compound	symmetry	theory	remark	enthalpy of formation [eV atom⁻¹]
K3TiCl6	R-3	r²SCAN	-	-2.14
Au3Ag3Al2	P-62m	MS-PBEl	doubtful: it includes the strain energy of another functional's geometry	-0.30
Y3Au2Ge4	C2/m	r²SCAN	-	-0.84
Ba2CaTaO6	C2/m	r²SCAN	doubtful: it includes the strain energy of another functional's geometry	-3.09